We ran PBEsol on N migration along the Ti-terminated Rh(111)/TiN(111) coincidence interface (periodic interface cell with 16:13 surface cells, 13.9° between the lattices, TiN strain -0.4% × -0.4%) (remark: the same calculation in r2SCAN missed its lab check; an idealized interface) and found that its migration barrier of the interstitial N (along [-101]) is 2.11 eV and its migration barrier of the interstitial N (along [1-21]) is 2.11 eV.

We ran r2SCAN on N diffusion in the Rh bulk (remark: this method missed its lab check) and found that its migration barrier of the interstitial N is 1.24 eV.

We ran PBEsol on N diffusion in bulk bcc Mo (remark: the same calculation in r2SCAN missed its lab check) and found that its migration barrier of the interstitial N is 0.79 eV.

We ran r2SCAN on N diffusion in bulk hcp Ru (remark: this method missed its lab check) and found that its migration barrier of the interstitial N is 1.01 eV.